DFT results

crystal & symmetry & method & remark & result \\
\hline
Pb2V3O9 & P1 & r²SCAN+U & - & net spin moment 0.00 Bohr magnetons per atom \\
LaY3Pd4 & Pm, No. 6 & r2SCAN & - & ρλ product along the least favorable axis 27.3 ×10⁻¹⁶ Ω m² \\
BaAlTaO5 & C2/c & r2SCAN & - & Al–O nearest-neighbor distance 1.79 Å; Ta–O nearest-neighbor distance 1.95 Å; Ba–O nearest-neighbor distance 2.58 Å \\
AgS2 & C2/m, No. 12 & r²SCAN+rVV10 & - & number of 4d electrons per silver atom in filled states 9.7; DOS-weighted average of E − E_VBM over occupied Ag 4d states -4.54 eV; number of 3p electrons per sulfur atom in filled states 4.4; DOS-weighted average of E − E_VBM over occupied S 3p states -3.74 eV \\
ZnCoF5 & P-1, No. 2 & HSE06 & - & computed bandgap 3.69 eV \\
VNi7Sb2As2 & I4/mmm, No. 139 & r2SCAN & - & Ni–As nearest-neighbor distance 2.30 Å; first-neighbor distance r(Ni–Ni) 2.49 Å; V–Ni nearest-neighbor distance 2.49 Å; Ni–Sb nearest-neighbor distance 2.58 Å \\
HfTa3C2 & P-3m1, No. 164 & r2SCAN & metallic, and in good metals electrons carry most of the heat & B/G ratio 1.67; speed of sound (longitudinal) 5.40 km/s; shear wave velocity 3.12 km/s; mean sound speed 3.46 km/s; θ_Debye 424 K; theoretical minimum κL 1.1 W/m·K \\
Ti3NbPd12 & P4/mmm & r2SCAN & - & maximum sphere-projected spin moment 0.38 Bohr magnetons \\